Pd-Hf compound PdHf$_2$ (#225) by DFT (r2SCAN) -> near-Fermi-level density of states (DOS, window half-width ≈ 0.4 eV) 1.221 states/eV per atom
CoNiAl2 (Cmcm), (001) surface, 4.1 Å film by DFT (PBE) -> surface energy σ 1.83 J m⁻²
B$_2$Te$_5$ (#87), (100) surface plane, 11.5 Å film by revPBE -> ionization potential (IP) 4.98 eV
CGe$_5$Si$_3$Sn$_3$ (#156), Sb atom occupying a Ge lattice site (SbGe) (site 3 of 5), 1 in 15 by DFT (PBEsol) -> unit cell dimension a 4.015 Å, c 19.82 Å, average distance from the dopant site to its 4 nearest neighbors 2.666 Å, change in cell volume per atom 1.646 %